At the optB86b-vdW level, Re2Os in P63/mmc shows a magnetic moment of 0.00 μB per atom.